Relaxed structures from a DFT study of these cases:
- a Si vacancy with added H near the interface of SiO2 on Si(001) (model 2)
- a Si vacancy near the interface of SiO2 on Si(001) (model 2)

They can include metastable forms and reference structures, such as a clean host or a free molecule. Learned potentials proposed many of the starting structures, and made any amorphous part.

A periodic cell (H6O84Si166, charge +2), relaxed in r2SCAN:
256
Lattice="12.1738 0 0 0 12.1738 0 0.0833 -0.0539 29.9199" pbc="T T T"
H 12.146 8.178 0.081
Si 9.067 6.937 0.189
Si 7.026 10.737 0.549
Si 4.119 5.236 0.643
O 7.856 7.908 0.69
Si 0.917 0.398 0.853
O 8.625 5.549 0.907
H 3.511 1.219 1.137
Si 10.062 2.993 1.104
O 3.891 6.787 1.062
Si 11.162 7.74 1.086
Si 4.899 1.746 1.21
Si 0.029 4.075 1.211
O 2.033 11.41 1.16
Si 10.899 11.627 1.296
Si 7.313 8.83 1.946
O 2.978 9.082 1.903
Si 6.138 0.043 2.218
Si 8.731 4.584 2.228
Si 1.125 2.323 2.324
Si 4.733 3.747 2.36
Si 3.545 7.63 2.411
Si 9.908 1.137 2.508
Si 12.051 6.047 2.458
Si 10.981 9.625 2.483
Si 2.506 10.548 2.463
Si 6.729 4.255 3.536
Si 5.585 7.985 3.522
Si 9.02 9.171 3.646
Si 4.35 11.482 3.627
Si 7.915 0.645 3.656
Si 2.961 2.994 3.685
Si 1.791 6.654 3.703
Si 10.269 5.449 3.825
Si 0.624 10.207 3.843
Si 11.636 1.804 3.899
Si 6.122 6.106 4.904
Si 3.668 1.146 4.988
Si 7.29 2.461 5.008
Si 4.935 9.697 5.03
Si 8.482 10.977 5.041
Si 2.388 4.821 5.059
Si 9.632 7.333 5.062
Si 0.034 12.089 5.149
Si 10.957 3.648 5.176
Si 1.221 8.406 5.171
Si 4.282 5.463 6.319
Si 1.889 0.548 6.435
Si 5.472 1.801 6.378
Si 9.091 3.023 6.443
Si 7.841 6.683 6.422
Si 11.499 7.872 6.447
Si 3.095 9.075 6.415
Si 6.698 10.336 6.431
Si 10.328 11.52 6.434
Si 0.611 4.259 6.497
Si 4.867 3.641 7.731
Si 9.719 1.185 7.78
Si 1.239 2.383 7.785
Si 8.483 4.86 7.788
Si 12.139 6.074 7.832
Si 3.671 7.251 7.76
Si 7.277 8.507 7.797
Si 10.939 9.706 7.808
Si 2.472 10.895 7.793
Si 6.069 12.146 7.78
Si 7.903 0.561 9.132
Si 11.573 1.766 9.132
Si 3.057 3.019 9.134
Si 1.826 6.697 9.139
Si 6.658 4.242 9.155
Si 10.307 5.448 9.168
Si 5.444 7.901 9.153
Si 9.116 9.083 9.152
Si 0.634 10.304 9.15
Si 4.269 11.509 9.178
Si 3.654 1.18 10.51
Si 7.271 2.385 10.483
Si 10.931 3.59 10.473
Si 2.431 4.856 10.476
Si 6.073 6.1 10.51
Si 9.74 7.284 10.532
Si 1.226 8.499 10.55
Si 8.518 10.919 10.495
Si 12.175 12.117 10.521
Si 4.826 9.677 10.584
Si 9.107 2.95 11.825
Si 0.586 4.252 11.805
Si 6.692 10.341 11.847
Si 1.867 0.502 11.883
Si 5.467 1.749 11.898
Si 4.236 5.481 11.862
Si 7.896 6.726 11.865
Si 11.57 7.896 11.91
Si 10.355 11.464 11.874
Si 3 9.052 12.005
Si 1.203 2.42 13.122
Si 8.471 4.817 13.087
Si 9.696 1.105 13.185
Si 4.926 3.69 13.202
Si 12.159 6.038 13.22
Si 7.351 8.595 13.236
Si 10.967 9.691 13.337
Si 6.042 12.097 13.277
Si 3.607 7.173 13.385
Si 2.407 10.893 13.386
Si 3.151 2.768 14.339
Si 11.573 1.754 14.436
Si 10.239 5.441 14.448
Si 5.526 7.961 14.536
Si 7.888 0.495 14.595
Si 6.754 4.264 14.576
Si 9.132 9.164 14.735
Si 4.275 11.448 14.734
Si 1.737 6.415 14.819
Si 0.576 10.294 14.787
Si 11.008 3.625 15.689
Si 7.46 2.421 15.84
Si 6.387 6.233 15.834
Si 9.408 7.114 15.898
Si 12.141 0.114 16.003
Si 3.707 1.239 15.979
Si 1.086 8.342 16.102
Si 4.884 9.581 16.147
Si 8.518 11.001 16.179
Si 0.785 4.703 16.524
O 7.888 6.649 16.477
Si 4.224 6.156 16.956
Si 5.622 1.997 17.193
Si 9.421 2.651 17.163
Si 10.125 0.323 17.257
Si 1.771 0.955 17.28
Si 11.416 7.244 17.253
Si 3.18 8.302 17.307
O 12.183 5.812 17.466
Si 6.766 10.019 17.559
O 5.359 3.432 17.907
Si 1.515 3.148 18.197
H 2.158 12.135 18.309
O 5.939 0.936 18.366
O 9.112 3.454 18.572
Si 4.27 4.434 18.557
O 11.11 7.661 18.78
O 2.927 3.592 18.879
O 3.057 8.521 18.922
O 10.254 10.126 18.887
Si 6.04 11.646 19.045
O 0.371 3.285 19.347
Si 10.623 11.64 19.358
O 6.266 7.141 19.474
Si 7.153 8.523 19.463
Si 10.251 8.705 19.646
O 4.589 11.27 19.652
O 8.724 8.19 19.764
O 12.172 11.765 19.845
O 4.857 4.982 19.949
Si 8.956 3.222 20.178
O 7.114 11.698 20.256
O 8.036 1.924 20.416
Si 2.952 8.311 20.536
Si 5.387 6.355 20.618
H 6.632 9.293 20.612
O 9.704 12.056 20.628
O 2.447 0.03 20.782
O 10.409 2.901 20.791
Si 12.009 3.02 20.863
O 1.441 7.887 20.918
Si 8.221 0.43 21.004
O 8.281 4.471 20.951
O 4.086 7.247 21.008
O 11.073 8.949 21.004
Si 3.715 11.226 21.01
Si 0.87 0.124 21.122
O 3.218 9.717 21.262
O 0.484 1.656 21.41
Si 0.065 8.105 21.759
O 0.199 4.18 21.901
O 6.308 5.926 21.877
O 11.574 6.66 21.954
Si 7.366 4.749 22.279
O 4.616 11.642 22.27
O 0.615 11.411 22.422
H 8.046 0.366 22.455
O 6.637 3.361 22.705
Si 11.997 5.41 22.869
O 0.327 8.909 23.137
O 8.252 5.211 23.556
Si 0.085 10.448 23.589
O 4.976 1.573 23.7
O 1.132 5.827 23.698
Si 4.638 0.007 23.79
O 10.698 10.8 23.816
O 10.826 5.154 23.927
Si 6.12 2.635 24.066
O 3.185 11.959 24.467
Si 9.428 4.771 24.595
O 5.737 11.434 24.687
O 7.303 1.834 24.842
O 9.505 3.165 24.785
O 8.209 10.607 24.795
O 5.559 6.359 24.934
O 6.277 8.89 24.944
O 0.94 10.693 24.948
O 5.487 3.761 25.014
O 3.202 5.191 25.015
Si 9.714 11.1 25.064
Si 1.622 5.413 25.17
O 9.63 0.535 25.294
Si 6.729 10.378 25.375
Si 8.789 1.906 25.488
Si 4.718 5.083 25.484
O 0.903 4.007 25.591
Si 2.397 11.068 25.551
Si 6.011 7.599 25.863
O 3.251 9.755 25.943
O 9.228 5.512 26.028
O 1.273 6.627 26.188
O 10.311 10.183 26.251
O 2.854 2.521 26.398
H 3.205 1.676 26.689
Si 1.315 2.91 26.714
O 7.358 7.256 26.692
O 0.385 1.557 26.852
O 4.82 7.909 26.914
O 2.209 11.901 26.936
O 6.677 10.504 27.01
O 8.697 2.212 27.071
O 4.753 5.137 27.098
Si 8.284 6.051 27.235
Si 3.706 8.993 27.31
O 12.007 8.474 27.503
Si 1.084 7.412 27.591
Si 11.141 9.854 27.583
Si 0.877 0.25 27.709
O 7.334 4.832 27.735
O 12.065 11.161 27.863
O 2.411 8.278 27.96
O 5.561 2.892 28.064
O 1.16 3.677 28.117
Si 5.803 4.489 28.123
O 5.484 0.272 28.271
O 4.411 10.031 28.352
Si 5.823 10.847 28.371
O 9.341 0.13 28.507
O 9.144 6.619 28.499
Si 8.87 1.682 28.569
O 0.902 6.253 28.73
O 10.031 9.768 28.79
Si 5.882 1.65 29.04
O 1.224 0.763 29.21
Si 1.315 4.763 29.275
O 7.472 1.692 29.378
O 9.863 2.632 29.422
O 5.498 5.099 29.589
Si 9.405 11.072 29.595
O 2.874 4.719 29.764

A periodic cell (H6O84Si166, charge -1, net moment 1 μB), relaxed in r2SCAN:
256
Lattice="12.1738 0 0 0 12.1738 0 0.0833 -0.0539 29.9199" pbc="T T T"
H 12.112 8.161 0.077
Si 9.053 6.93 0.205
Si 7.022 10.726 0.567
Si 4.101 5.22 0.653
O 7.835 7.9 0.686
Si 0.904 0.39 0.868
O 8.604 5.537 0.905
H 3.5 1.211 1.113
Si 10.043 2.984 1.116
O 3.857 6.771 1.057
Si 11.146 7.731 1.105
Si 4.886 1.735 1.22
Si 0.01 4.067 1.23
O 2.02 11.399 1.158
Si 10.887 11.616 1.306
O 2.963 9.073 1.891
Si 7.3 8.813 1.963
Si 6.12 0.032 2.232
Si 8.713 4.574 2.235
Si 1.108 2.315 2.338
Si 4.716 3.735 2.37
Si 3.523 7.62 2.416
Si 9.891 1.129 2.513
Si 12.034 6.04 2.475
Si 10.97 9.621 2.497
Si 2.49 10.536 2.47
Si 6.714 4.247 3.546
Si 5.563 7.974 3.522
Si 4.327 11.47 3.637
Si 7.898 0.637 3.666
Si 2.943 2.985 3.7
Si 1.778 6.652 3.714
Si 9.007 9.16 3.651
Si 10.246 5.438 3.832
Si 11.615 1.792 3.912
Si 0.615 10.199 3.853
Si 6.101 6.097 4.914
Si 3.652 1.139 5.001
Si 7.273 2.452 5.021
Si 4.915 9.686 5.039
Si 2.365 4.817 5.07
Si 9.61 7.32 5.072
Si 8.465 10.967 5.051
Si 10.934 3.639 5.187
Si 1.202 8.403 5.187
Si 0.021 12.082 5.163
Si 4.262 5.454 6.332
Si 5.452 1.794 6.393
Si 7.822 6.672 6.432
Si 3.08 9.068 6.43
Si 6.677 10.327 6.439
Si 10.306 11.518 6.444
Si 1.87 0.542 6.45
Si 9.073 3.016 6.46
Si 0.589 4.25 6.508
Si 11.479 7.859 6.452
Si 4.844 3.635 7.749
Si 9.699 1.178 7.801
Si 1.22 2.381 7.801
Si 8.458 4.851 7.809
Si 12.117 6.066 7.845
Si 3.65 7.244 7.774
Si 7.244 8.494 7.805
Si 10.916 9.693 7.807
Si 2.462 10.894 7.806
Si 6.054 12.138 7.789
Si 9.084 9.082 9.148
Si 0.603 10.298 9.14
Si 7.873 0.573 9.153
Si 11.553 1.765 9.15
Si 3.035 3.015 9.155
Si 6.636 4.235 9.172
Si 10.291 5.44 9.183
Si 1.808 6.685 9.155
Si 5.423 7.884 9.177
Si 4.255 11.514 9.193
Si 3.646 1.178 10.53
Si 7.218 2.379 10.518
Si 10.922 3.591 10.504
Si 2.411 4.852 10.505
Si 6.036 6.078 10.541
Si 9.707 7.289 10.531
Si 1.209 8.504 10.547
Si 8.493 10.914 10.497
Si 12.174 12.106 10.518
Si 4.805 9.677 10.586
Si 9.07 2.954 11.825
Si 0.582 4.226 11.844
Si 1.834 0.53 11.884
Si 4.219 5.444 11.911
Si 7.873 6.714 11.875
Si 11.539 7.913 11.889
Si 6.667 10.349 11.857
Si 10.336 11.474 11.861
Si 5.41 1.82 11.96
Si 2.983 9.057 12.013
Si 8.427 4.804 13.117
Si 9.679 1.11 13.178
Si 1.28 2.405 13.157
Si 12.123 6.066 13.193
Si 7.322 8.593 13.235
Si 4.742 3.649 13.337
Si 10.97 9.716 13.331
Si 6.011 12.115 13.271
Si 3.568 7.172 13.376
Si 2.412 10.916 13.372
Si 11.571 1.785 14.367
Si 10.228 5.427 14.432
Si 5.504 7.933 14.543
Si 7.862 0.515 14.58
Si 6.675 4.268 14.578
Si 2.869 3.178 14.72
Si 9.127 9.172 14.707
Si 1.667 6.528 14.752
Si 0.58 10.358 14.786
Si 4.259 11.498 14.752
Si 11.12 3.647 15.665
Si 7.455 2.442 15.844
Si 3.681 1.307 15.897
Si 6.417 6.24 15.867
Si 9.439 7.129 15.863
Si 12.163 0.19 15.967
Si 1.105 8.416 16.079
Si 4.88 9.595 16.112
Si 8.528 11.02 16.149
Si 0.991 4.731 16.337
O 7.93 6.679 16.479
Si 4.349 6.201 17.021
Si 9.465 2.692 17.104
Si 10.142 0.357 17.208
Si 5.58 1.987 17.163
Si 11.475 7.23 17.181
Si 1.795 1.044 17.256
O 0.049 5.796 17.295
Si 3.216 8.295 17.282
Si 6.776 10.017 17.523
O 5.372 3.405 17.941
Si 1.547 3.277 18.12
H 2.069 0.065 18.337
O 5.893 0.913 18.345
O 9.147 3.476 18.542
Si 4.317 4.459 18.559
O 11.161 7.595 18.74
O 10.386 10.107 18.793
O 2.937 3.68 18.897
O 3.045 8.53 18.912
Si 6.028 11.63 19.011
O 0.393 3.397 19.295
Si 10.653 11.639 19.283
Si 7.213 8.538 19.427
O 6.369 7.132 19.509
Si 10.335 8.694 19.561
O 8.796 8.235 19.725
O 4.594 11.218 19.654
O 12.177 11.792 19.853
O 4.933 4.955 19.978
Si 9 3.214 20.131
O 7.073 11.719 20.255
O 8.082 1.915 20.379
Si 2.984 8.283 20.507
Si 5.45 6.344 20.604
H 6.704 9.303 20.588
O 9.688 11.977 20.553
O 2.465 0.006 20.809
O 10.45 2.884 20.754
Si 12.05 3.074 20.786
Si 8.237 0.411 20.945
O 1.492 7.809 20.936
O 11.15 8.953 20.932
O 8.329 4.447 20.953
O 4.147 7.248 20.982
Si 3.721 11.184 21.001
Si 0.886 0.174 21.096
O 0.571 1.729 21.339
O 3.206 9.684 21.273
Si 0.109 8.117 21.726
O 0.183 4.221 21.873
O 6.353 5.92 21.894
O 11.565 6.711 22.016
Si 7.4 4.731 22.26
O 4.616 11.591 22.281
H 8.1 0.364 22.405
O 0.58 11.535 22.446
O 6.663 3.344 22.693
Si 11.998 5.424 22.867
O 0.384 8.976 23.076
O 8.271 5.177 23.562
Si 0.097 10.493 23.556
O 5.002 1.549 23.682
O 1.142 5.812 23.705
Si 4.649 -0.015 23.78
O 10.698 10.78 23.815
O 10.846 5.148 23.949
Si 6.138 2.621 24.044
O 3.203 11.969 24.485
Si 9.444 4.754 24.602
O 5.742 11.42 24.698
O 7.318 1.831 24.839
O 9.535 3.149 24.806
O 8.213 10.591 24.804
O 5.561 6.345 24.93
O 0.942 10.716 24.933
O 5.486 3.74 24.993
O 3.206 5.173 25.025
O 6.284 8.875 24.951
Si 9.72 11.083 25.061
Si 1.624 5.395 25.174
O 9.636 0.518 25.299
Si 6.733 10.365 25.384
Si 8.8 1.893 25.493
Si 4.727 5.062 25.476
Si 2.396 11.072 25.548
O 0.911 3.986 25.596
Si 6.008 7.582 25.864
O 3.239 9.749 25.939
O 9.226 5.495 26.037
O 1.273 6.607 26.197
O 10.315 10.166 26.25
O 2.855 2.517 26.45
H 3.196 1.661 26.72
Si 1.307 2.9 26.735
O 7.349 7.232 26.698
O 0.385 1.541 26.855
O 4.807 7.897 26.902
O 2.209 11.893 26.942
O 6.679 10.486 27.018
O 8.696 2.194 27.075
O 4.767 5.118 27.089
Si 8.283 6.033 27.248
Si 3.7 8.987 27.304
O 12.003 8.46 27.501
Si 1.081 7.397 27.599
Si 11.136 9.84 27.589
Si 0.876 0.237 27.719
O 7.334 4.814 27.749
O 12.068 11.144 27.858
O 2.407 8.271 27.955
O 5.56 2.876 28.07
O 1.117 3.675 28.126
Si 5.801 4.473 28.134
O 5.487 0.259 28.27
O 4.411 10.021 28.342
Si 5.83 10.833 28.387
O 9.335 0.116 28.506
O 9.139 6.611 28.506
Si 8.868 1.668 28.577
O 0.901 6.244 28.738
O 10.023 9.76 28.787
Si 5.875 1.635 29.055
O 1.214 0.752 29.216
Si 1.297 4.749 29.298
O 7.468 1.683 29.38
O 9.858 2.624 29.422
O 5.48 5.093 29.588
Si 9.399 11.064 29.609
O 2.867 4.695 29.748

A periodic cell (H6O84Si166), relaxed in r2SCAN:
256
Lattice="12.1738 0 0 0 12.1738 0 0.0833 -0.0539 29.9199" pbc="T T T"
H 12.109 8.159 0.065
Si 9.049 6.915 0.203
Si 7.03 10.72 0.555
Si 4.113 5.226 0.655
O 7.839 7.902 0.671
Si 0.921 0.396 0.848
O 8.591 5.543 0.933
H 3.516 1.205 1.133
Si 10.056 2.991 1.115
O 3.879 6.776 1.06
Si 11.145 7.73 1.094
Si 4.903 1.73 1.224
Si 0.021 4.076 1.225
O 2.034 11.404 1.151
Si 10.9 11.625 1.286
O 2.981 9.077 1.889
Si 7.311 8.812 1.952
Si 6.141 0.027 2.226
Si 1.123 2.319 2.325
Si 8.726 4.573 2.25
Si 4.735 3.736 2.366
Si 3.538 7.625 2.415
Si 9.91 1.132 2.507
Si 12.043 6.047 2.469
Si 10.979 9.627 2.478
Si 2.504 10.54 2.46
Si 5.579 7.975 3.52
Si 6.727 4.243 3.554
Si 9.021 9.162 3.641
Si 4.343 11.472 3.627
Si 7.918 0.637 3.659
Si 2.957 2.988 3.69
Si 1.788 6.656 3.707
Si 10.265 5.445 3.838
Si 0.626 10.2 3.836
Si 11.635 1.797 3.902
Si 6.117 6.1 4.914
Si 3.668 1.141 4.99
Si 7.289 2.447 5.021
Si 4.928 9.689 5.032
Si 8.481 10.968 5.043
Si 2.381 4.82 5.06
Si 9.629 7.332 5.073
Si 0.041 12.083 5.146
Si 10.953 3.641 5.182
Si 1.213 8.408 5.177
Si 4.276 5.456 6.326
Si 1.888 0.541 6.437
Si 5.466 1.792 6.388
Si 7.841 6.678 6.428
Si 3.09 9.07 6.418
Si 6.689 10.332 6.429
Si 10.33 11.517 6.427
Si 9.093 3.016 6.454
Si 0.608 4.253 6.5
Si 11.498 7.874 6.457
Si 4.86 3.635 7.739
Si 9.729 1.173 7.784
Si 1.241 2.379 7.787
Si 8.477 4.853 7.801
Si 12.134 6.07 7.837
Si 3.661 7.248 7.763
Si 7.26 8.504 7.795
Si 10.94 9.714 7.816
Si 2.474 10.895 7.797
Si 6.065 12.138 7.786
Si 7.905 0.558 9.126
Si 11.58 1.761 9.139
Si 3.051 3.014 9.144
Si 1.821 6.692 9.148
Si 9.1 9.092 9.139
Si 6.652 4.235 9.16
Si 10.312 5.439 9.175
Si 5.436 7.893 9.159
Si 0.63 10.322 9.161
Si 4.261 11.506 9.188
Si 3.656 1.177 10.521
Si 7.27 2.367 10.477
Si 10.948 3.581 10.487
Si 2.424 4.853 10.489
Si 6.048 6.089 10.517
Si 9.718 7.293 10.509
Si 1.218 8.507 10.547
Si 8.511 10.918 10.497
Si 4.813 9.672 10.586
Si 12.202 12.139 10.554
Si 9.107 2.942 11.806
Si 0.595 4.245 11.833
Si 7.884 6.719 11.846
Si 1.876 0.571 11.946
Si 5.473 1.759 11.889
Si 4.227 5.463 11.883
Si 11.537 7.922 11.876
Si 6.679 10.338 11.852
Si 10.353 11.479 11.869
Si 2.988 9.047 12.017
Si 8.466 4.809 13.061
Si 9.705 1.115 13.188
Si 1.297 2.494 13.234
Si 4.913 3.642 13.2
Si 12.098 6.067 13.172
Si 7.32 8.576 13.224
Si 10.959 9.706 13.329
Si 6.03 12.096 13.278
Si 3.539 7.145 13.398
Si 2.413 10.909 13.394
Si 11.588 1.795 14.415
Si 10.214 5.434 14.42
Si 6.748 4.261 14.52
Si 5.499 7.905 14.525
Si 7.879 0.498 14.589
Si 3.18 3.082 14.618
Si 9.113 9.161 14.707
Si 1.607 6.458 14.762
Si 0.568 10.321 14.788
Si 4.27 11.461 14.765
Si 11.017 3.644 15.69
Si 7.444 2.44 15.813
Si 6.385 6.19 15.828
Si 9.391 7.113 15.862
Si 12.143 0.153 15.981
Si 3.725 1.268 15.988
Si 1.052 8.361 16.092
Si 4.871 9.524 16.13
Si 8.513 10.992 16.165
Si 0.772 4.781 16.479
O 7.888 6.639 16.465
Si 4.236 5.944 16.815
Si 9.403 2.66 17.13
Si 10.12 0.337 17.231
Si 5.645 1.974 17.206
Si 11.375 7.267 17.233
Si 3.193 8.138 17.226
Si 1.768 1.013 17.258
O 12.115 5.832 17.461
Si 6.765 9.957 17.539
Si 1.503 3.221 18.142
O 5.397 3.331 18.064
H 2.09 0.045 18.332
O 6.108 0.868 18.293
O 9.079 3.438 18.56
Si 4.289 4.402 18.552
O 11.039 7.666 18.766
O 2.91 3.609 18.872
O 3.084 8.333 18.858
O 10.246 10.146 18.887
Si 6.09 11.605 19.017
O 0.354 3.339 19.309
Si 10.629 11.662 19.334
O 6.311 7.098 19.511
Si 7.138 8.511 19.468
Si 10.236 8.73 19.65
O 4.61 11.343 19.624
O 12.178 11.764 19.842
O 8.709 8.251 19.854
O 4.811 4.986 19.966
Si 8.943 3.207 20.159
O 7.144 11.655 20.255
O 8.026 1.913 20.439
Si 2.966 8.261 20.473
Si 5.386 6.336 20.624
H 6.542 9.284 20.581
O 9.728 12.076 20.624
O 2.457 0.052 20.784
O 10.402 2.902 20.767
Si 12.003 3.046 20.813
O 8.276 4.457 20.948
O 1.458 7.84 20.896
Si 8.233 0.411 20.995
O 4.117 7.264 21.044
O 11.11 8.966 20.983
Si 3.715 11.225 20.957
Si 0.876 0.152 21.1
O 3.187 9.716 21.114
O 0.497 1.689 21.364
Si 0.091 8.11 21.73
O 0.17 4.197 21.878
O 6.289 5.889 21.899
O 11.564 6.687 21.977
Si 7.365 4.73 22.274
O 4.594 11.563 22.263
H 8.059 0.336 22.448
O 0.617 11.469 22.426
O 6.66 3.334 22.719
Si 11.985 5.416 22.859
O 0.382 8.935 23.093
O 8.253 5.202 23.551
Si 0.11 10.462 23.562
O 5.005 1.521 23.657
O 1.125 5.812 23.693
Si 4.639 -0.039 23.767
O 10.714 10.781 23.8
O 10.827 5.156 23.937
Si 6.12 2.599 24.058
O 3.194 11.946 24.464
Si 9.425 4.749 24.583
O 9.505 3.139 24.739
O 5.743 11.387 24.664
O 8.224 10.588 24.779
O 7.295 1.819 24.872
O 5.599 6.321 24.931
O 6.317 8.853 24.944
O 0.953 10.686 24.933
O 5.444 3.715 24.997
O 3.21 5.223 24.986
Si 9.729 11.083 25.044
Si 1.624 5.399 25.159
O 9.635 0.517 25.278
Si 6.746 10.353 25.363
Si 8.8 1.891 25.474
Si 4.719 5.066 25.458
Si 2.412 11.048 25.545
O 0.949 3.968 25.575
Si 6.032 7.567 25.861
O 3.276 9.724 25.901
O 9.215 5.454 26.036
O 1.255 6.599 26.191
O 10.323 10.171 26.236
O 2.92 2.52 26.483
Si 1.374 2.915 26.739
O 7.362 7.212 26.711
O 0.462 1.55 26.825
O 4.828 7.88 26.893
O 6.695 10.486 26.997
O 2.217 11.809 26.959
O 8.75 2.223 27.052
O 4.728 5.107 27.077
H 3.602 2.545 27.162
Si 8.275 5.992 27.247
Si 3.721 8.978 27.279
O 12.022 8.488 27.502
Si 1.087 7.409 27.586
Si 11.146 9.868 27.58
Si 0.916 0.24 27.701
O 7.303 4.773 27.721
O 2.425 8.267 27.93
O 12.042 11.194 27.857
O 5.44 2.872 28.07
O 1.15 3.691 28.124
Si 5.767 4.469 28.12
O 5.52 0.254 28.269
O 4.43 10.012 28.32
Si 5.846 10.825 28.366
O 9.289 0.138 28.513
O 9.13 6.552 28.513
Si 8.869 1.703 28.561
O 0.912 6.262 28.737
O 10.024 9.779 28.773
Si 5.863 1.639 29.047
O 1.243 0.762 29.203
O 7.452 1.789 29.329
Si 1.307 4.769 29.295
O 9.869 2.634 29.424
O 5.482 5.097 29.577
Si 9.397 11.076 29.598
O 2.875 4.704 29.759
